Computed values

DFT (PBEsol) run on In2Al3GaAs4P2 (Cm), at 1 GPa finished: V/N = 23 Å³/atom
HSE06 hybrid DFT run on CdHg4SeTe4 (R3m, rhombohedral), +1.2% [11-20]/[0001] shear strain finished: calculated bandgap energy = 0.0 eV
WC+SOC run on hcp Pt (P63/mmc) finished: ⟨vF⟩ = 3.505 10⁵ m/s
rVV10 run on MgS2Se3Zn4 (R3m, rhombohedral) (remark: doubtful: it includes the strain energy of another functional's geometry) finished: enthalpy of formation = -0.9 eV per atom
r2SCAN meta-GGA run on AsNiTa (P63/mmc, hexagonal) finished: D(E) averaged from about 0.2 eV below to about 0.2 eV above EF = 0.406 states/eV per atom, VRH shear modulus G = 72.57 GPa, Hill-averaged Young's modulus = 194.9 GPa, elastic tensor component C11 = 334.7 GPa, elastic tensor component C12 = 211.7 GPa, elastic tensor component C13 = 144.8 GPa
DFT-LDA run on IrNi3Ru5 (P31m, trigonal) (remark: doubtful: it includes the strain energy of another functional's geometry) finished: enthalpy of formation = 0.1 eV per atom
HSE06 hybrid DFT run on Cu3S4V (P-43m, cubic) (remark: doubtful) finished: calculated lowest direct bandgap = 1.086 eV
r2SCAN meta-GGA run on pyrite-type O2Si, pressurized to 1.5 GPa finished: static εr = 14; vs lab value: O2Si (amorphous, fused silica) at ambient pressure: static permittivity 3.78
vdW-DF-cx run on BBr2MgO3RbZn (R3, rhombohedral) finished: V/N = 24 Å³/atom
PET-OMat-S (machine-learned potential) run on BiCo4In4Sb3 (P-43m, cubic), +2% strain applied along the [110] axis finished: energy difference ΔE with respect to the unstrained lattice = 2.140 meV per atom, σ (uniaxial, tension positive) = 1.686 GPa
SevenNet-l3i5 (machine-learned potential) run on AlCuGaNi (F-43m, cubic) finished: enthalpy of formation = -0.3 eV per atom
PET-MAD-S 1.6 (machine-learned potential) run on CaPdCuZn (R3m) finished: V/N = 19 Å³/atom
r2SCAN meta-GGA run on C4Hf3Ta (Pmmm, orthorhombic) finished: D(E) averaged from about 0.2 eV below to about 0.2 eV above EF = 0.184 states/eV per atom, VRH shear modulus G = 215.9 GPa, Hill-averaged Young's modulus = 513.9 GPa, Hill-averaged Poisson ratio = 0.190, longitudinal wave speed cL in a polycrystal = 6.546 km s⁻¹, vt (polycrystal) = 4.050 km s⁻¹
r2SCAN meta-GGA run on C4TaTi2V3 (C2, monoclinic) finished: D(E) averaged from about 0.4 eV below to about 0.4 eV above EF = 0.426 states/eV per atom, largest normal-mode wavenumber at the simulation cell's Brillouin-zone center = 765.5 cm^-1, energy of mixing ΔE_mix (reference states: TiTa2C2 and TiV2C2, both in space group Immm) = 17.92 meV per atom
r2SCAN meta-GGA run on Ta2VN3 (P-62c) finished: electron-phonon resistivity at 300 K = 18 μΩ cm
DFT (PBEsol) run on InNTi2 (R-3m, rhombohedral) finished: V/N = 14 Å³/atom